Calculated properties

## BiSnCuAu (P3m1), (11-20)-oriented surface, 8.7 Å thin film
PET-MAD-S 1.6 (machine-learned potential) results
surface energy: 0.69 J/m2

## B6C (R-3m)
HSE results
remark: doubtful: the average over energy may be far from the value at the Fermi level itself, and can even change the other way
density of states within about 0.4 eV of the Fermi level: 0.060 states/eV per atom

## Al4TaTi (Cmcm), (010)-oriented surface, 6.1 Å thin film
r²SCAN results
mean distance to the nearest neighbour: 2.727 Å
distance between the film's outermost nuclei: 4.293 Å
shortest distance between two atoms: 2.688 Å

## HfCu2As2 (P-3m1)
r²SCAN results
volume: 16.9 Å³/atom

## Au2SrBa4O8 (I4/mmm)
r²SCAN results
lattice constant a: 8.554 Å
lattice constant c: 6.987 Å

## Al8Ru5CoPt2 (I4/mmm)
PET-OMat-S (machine-learned potential) results
formation energy: -0.76 eV/atom

## Bi5S7 (C2/m), neutral missing Bi atom (v_Bi) (site 1 of 3), 36 atoms/cell
r²SCAN results
mean outward shift of the defect site's first shell of neighbours: -0.060 Å
largest shift of a host atom: 0.327 Å

## HfZr2TiN4 (P3m1)
HSE03 results
density of states within about 0.4 eV of the Fermi level: 0.240 states/eV per atom